Computed values

Calculations on Cr2CdC (R3m) with PBEsol yield a polycrystalline longitudinal sound velocity of 6.255 km/s, a polycrystalline transverse sound velocity of 3.639 km/s and a θD from the mean sound velocity of 525.6 K.

With r2SCAN, we obtain for HfFeIr₂ (P4/mmm, No. 123) (remark: doubtful: it relaxed to a cell whose proportions differ from the given one's by over 8%) a polycrystalline longitudinal sound velocity of 4.615 km/s, a polycrystalline transverse sound velocity of 2.318 km/s and a θD from the mean sound velocity of 312.0 K.

Calculations on Mn₃Co₂PtNi₂ (Fmmm, No. 69) with PBEsol (remark: doubtful) yield a polycrystalline longitudinal sound velocity of 5.931 km/s, a polycrystalline transverse sound velocity of 3.400 km/s and a θD from the mean sound velocity of 499.5 K.

With PBEsol, we obtain for Cr₃Te₂Se₂ (C2/m, No. 12) a polycrystalline longitudinal sound velocity of 3.726 km/s, a polycrystalline transverse sound velocity of 2.101 km/s and a θD from the mean sound velocity of 250.6 K.

Calculations on Cu with GFN1-xTB (tight binding) yield a polycrystalline longitudinal sound velocity of 3.538 km/s, a polycrystalline transverse sound velocity of 1.487 km/s and a θD from the mean sound velocity of 207.9 K. In experiments on Cu (Fm-3m), the longitudinal speed of sound is 4.7 km/s (polycrystal, 293 K), the transverse speed of sound is 2.32 km/s (A1 (fcc)) and the Debye temperature is 340 K (fcc).

Calculations on Sc₂Ni₂S₇ (Fd3̄m, No. 227) with PET-OMAD-S (machine-learned potential) yield a polycrystalline longitudinal sound velocity of 6.237 km/s, a polycrystalline transverse sound velocity of 2.909 km/s and a θD from the mean sound velocity of 379.9 K.

With PBEsol, we obtain for VRu (Imma) a polycrystalline longitudinal sound velocity of 6.658 km/s, a polycrystalline transverse sound velocity of 3.491 km/s and a θD from the mean sound velocity of 493.4 K.

With PBEsol, we obtain for WMoIr₂Co₄ (Amm2, No. 38) a polycrystalline longitudinal sound velocity of 5.929 km/s, a polycrystalline transverse sound velocity of 3.262 km/s and a θD from the mean sound velocity of 468.4 K.

With PBEsol, we obtain for VGeO₄ (Pmmn, No. 59) a polycrystalline longitudinal sound velocity of 8.570 km/s, a polycrystalline transverse sound velocity of 4.703 km/s and a θD from the mean sound velocity of 734.8 K.

With PET-MAD-S 1.6+D3(BJ) (machine-learned potential), we obtain for Cs₂PbHgCl₆ (Fm3̄m, No. 225) a polycrystalline longitudinal sound velocity of 3.079 km/s, a polycrystalline transverse sound velocity of 1.498 km/s and a θD from the mean sound velocity of 157.0 K.

With SevenNet-0 (machine-learned potential), we obtain for Mn₃Ir (Pm3̄m, No. 221) (remark: doubtful: the cell is unstable against strain in DFT) a polycrystalline longitudinal sound velocity of 6.371 km/s, a polycrystalline transverse sound velocity of 2.815 km/s and a θD from the mean sound velocity of 413.3 K.

Calculations on zinc blende MnTe with MACE-MPA-0 (machine-learned potential) (remark: not the ground state) yield a polycrystalline longitudinal sound velocity of 3.403 km/s, a polycrystalline transverse sound velocity of 1.600 km/s and a θD from the mean sound velocity of 167.1 K. In the lab, MnTe (hexagonal, P63/mmc) shows a longitudinal speed of sound of 3.32 km/s (306 K, in 40 kOe magnetic field), a transverse speed of sound of 1.83 km/s (81 K, in 40 kOe magnetic field) and a Debye temperature of 160 K.